Computed values

Compound, Space group, Case, Theory, Remark, Surface energy σ [J/m²]
tetragonal Ir6CuBeGa4, No. 99, (113) slab, r²SCAN, -, 1.97
orthorhombic Cs2CuVTe4, No. 70, (013) slab, r2SCAN+rVV10, -, 0.25
Lu5CdSc5SiO18, P1, (1-20) surface, r²SCAN, -, 1.16
monoclinic AuAl, No. 14, (10-2) slab, r²SCAN, -, 0.61
AlTaO3, Cm, (001) surface, r²SCAN, may be polar, 1.30
Ga3Zr8Si5Te8, Pm, (001) surface, r²SCAN, -, 0.07
triclinic Sb3SeS3, No. 2, (001) slab, r2SCAN+D4, -, 0.15
tetragonal ZnGa2SiAs4, No. 111, (100) slab, r2SCAN+rVV10, -, 1.04
hexagonal LiNiSn, No. 194, "(0001) slab, no spin", r²SCAN, -, 0.75
Fe4Ni5Al10, I4/m, "(101) surface, no spin", GGA-PBEsol, -, 2.26
orthorhombic Ti2RuIr2GeSi, No. 24, (011) slab, r²SCAN, -, 2.35
hexagonal ThAgZn, No. 194, (11-24) slab, r²SCAN, -, 1.19
L12 ErPt3, -, (111) slab, r²SCAN, -, 1.81
Ba4Zn5As4O3, Pmna, (301) surface, r²SCAN, -, 0.68
monoclinic Ti2NbC2, No. 15, (10-1) slab, r²SCAN, -, 2.02
RbOCN, Ima2, (010) surface, r²SCAN, -, 0.22
monoclinic LiPrSi2O6, No. 15, (111) slab, r²SCAN, -, 0.85
monoclinic CaNd3Ru4O12, No. 6, (010) slab, r²SCAN, -, 1.54
orthorhombic Zr2Se, No. 58, (010) slab, r2SCAN+rVV10, -, 1.64
orthorhombic Rb2ZnCl4, No. 62, (001) slab, r2SCAN+rVV10, -, 0.18
HfTa2Nb2W12Os2, C2/m, (60-1) surface, r²SCAN, -, 3.49
BaThO3, Pnma, (100) surface, r2SCAN+rVV10, -, 1.15
monoclinic Si5O2N2, No. 4, (101) slab, r²SCAN, -, 1.36
trigonal MgPdTeO6, No. 150, (10-10) slab, r²SCAN, -, 1.46
triclinic Zn8Ga4TaSb3N16, No. 1, (1-11) slab, r²SCAN, may be polar, 1.39
orthorhombic MoGaAl, No. 63, (131) slab, r²SCAN, -, 1.99
YZrRe2Os2, Cmc21, (112) surface, r²SCAN, -, 2.59
monoclinic ordered OsTe1.5Se0.5, No. 4, (010) slab, r²SCAN, -, 1.06
triclinic LiCr4N5, No. 2, (-131) slab, r²SCAN, -, 1.19
Mo3Ni20B6, C2/m, "(001) surface, no spin", r²SCAN, -, 2.41
tetragonal ScZr2V3N3, No. 129, (001) slab, r²SCAN, -, 1.43
triclinic PtGe5As2, No. 2, (012) slab, r2SCAN+rVV10, -, 1.16